Computed values

| crystal | space group | functional | result | measured |
|---|---|---|---|---|
| Pb₅Ge₄Si₃ | P3m1, no. 156 | r²SCAN | calculated density 6.817 g/cm3; mean NN distance 2.628 angstrom; lattice parameter a 4.037 angstrom; lattice constant c 24.34 angstrom; average distance from the Pb site to its 4 nearest neighbors 2.994 angstrom | - |
| Mo₂VS₃Se₃ | P3m1, no. 156 | rVV10 | calculated density 5.437 g/cm3; mean NN distance 2.485 angstrom; lattice parameter a 3.319 angstrom; lattice constant c 18.44 angstrom; average distance from the Mo site to its 6 nearest neighbors 2.491 angstrom | - |
| ordered Ga₀.₇₅Al₀.₂₅Sb₀.₇₅As₀.₂₅ | Cm, no. 8 | r²SCAN | calculated density 5.117 g/cm3; mean NN distance 2.567 angstrom; lattice parameter a 14.13 angstrom; cell length b 4.268 angstrom; lattice constant c 7.392 angstrom; lattice parameter β (conventional cell) 100.0 deg | - |
| Fe2CoPd2Ni | P4mm | r²SCAN | calculated density 9.614 g/cm3; mean NN distance 2.565 angstrom; lattice parameter a 2.644 angstrom; lattice constant c 10.93 angstrom; average distance from the Pd site to its 12 nearest neighbors 2.661 angstrom | - |
| Pt2Cl5F3 | Cm | PBEsol | calculated density 5.454 g/cm3; mean NN distance 2.125 angstrom; lattice parameter a 9.634 angstrom; cell length b 7.667 angstrom; lattice constant c 6.966 angstrom; lattice parameter β (conventional cell) 132.4 deg | - |
| ordered RaFe₂As₀.₅P₁.₅ | Amm2, no. 38 | r²SCAN | calculated density 7.394 g/cm3; mean NN distance 2.442 angstrom; lattice parameter a 5.432 angstrom; cell length b 5.431 angstrom; lattice constant c 12.84 angstrom; average distance from the Fe site to its 8 nearest neighbors 2.466 angstrom | - |
| CdSnO3 | R3c | r²SCAN | calculated density 7.481 g/cm3; mean NN distance 2.081 angstrom; lattice parameter a 5.531 angstrom; lattice constant c 14.03 angstrom; average distance from Cd to its 3 nearest neighbors 2.210 angstrom | CdSnO3 (perovskite type, Pnma): density 7.615 g/cm³ (X-ray cell volume) |
| ordered Hg₀.₄Zn₀.₆S | R3m, no. 160 | r²SCAN | calculated density 5.724 g/cm3; mean NN distance 2.385 angstrom; lattice parameter a 3.933 angstrom; lattice constant c 49.23 angstrom; average distance from the Hg site to its 4 nearest neighbors 2.526 angstrom | - |
| IrTi₂Mg | Fm3̄m, no. 225 | r²SCAN | calculated density 8.147 g/cm3; mean NN distance 2.744 angstrom; lattice parameter a 6.338 angstrom; average distance from the Ti site to its 8 nearest neighbors 2.744 angstrom | - |
| RuZn2 | P4/mmm | r²SCAN | calculated density 7.593 g/cm3; mean NN distance 2.558 angstrom; lattice parameter a 4.382 angstrom; lattice constant c 2.641 angstrom; average distance from the Zn site to its 10 nearest neighbors 2.791 angstrom | - |
| rubidium hydride | P6₃/mmc, no. 194 | r²SCAN | calculated density 2.702 g/cm3; mean NN distance 2.988 angstrom; lattice parameter a 4.122 angstrom; lattice constant c 7.224 angstrom; average distance from the Rb site to its 6 nearest neighbors 2.988 angstrom | RbH (rock salt, Fm-3m): density 2.59 g/cm³ (X-ray density) |
| YPdRhGe2 | I-4m2 | r²SCAN | calculated density 8.310 g/cm3; mean NN distance 2.605 angstrom; lattice parameter a 4.147 angstrom; lattice constant c 10.30 angstrom; average distance from the Y site to its 16 nearest neighbors 3.242 angstrom | - |